Calculated properties

* CuPSe (space group Pnma), nickel dopant on a copper site, 1 in every 8 substituted: LDA electronic density of states near the Fermi level (within about 0.4 eV) 0.285 states/eV per atom